Computed values

Si(110):H (1 H per top Si) + 3.2 HF/nm², recoil ejection of H from the surface, kick along the outward normal to the H atom, which has 1 H-Si bond to the surface and lies 0.03 Å below the highest atom, 1.25 nm² cell at 0 K, one trajectory after a recoil of 4.369 eV; r²SCAN molecular dynamics; local moment μ_H (within atomic spheres, t = 1.92 fs): 0.00 μ_B; local moment μ_H (within atomic spheres, t = 4.2 fs): 0.00 μ_B; local moment μ_H (within atomic spheres, t = 7.23 fs): 0.27 μ_B; local moment μ_H (within atomic spheres, t = 11.25 fs): 0.33 μ_B; local moment μ_H (within atomic spheres, t = 18.03 fs): 0.37 μ_B